Computed values

compound & system & theory & remark & reactant adsorption energy before reaction (negative means binding) [eV] & reaction energy from the separated reactants to the product [eV] \\
\hline
Si(100)-(2×1) surface with every surface dimer terminated by one Cl per atom & etch step (*Si)2(*SiCl)GeCl + Cl2(g) → (*Si)(*SiCl)GeCl2 + *SiCl (Cl2 breaking the Ge-Si back bond; Ge in place of the reacting Si atom), 1.18 nm² cell & ωB97M-V//r²SCAN+rVV10 & not checked against measurements & -0.18 & -1.44 \\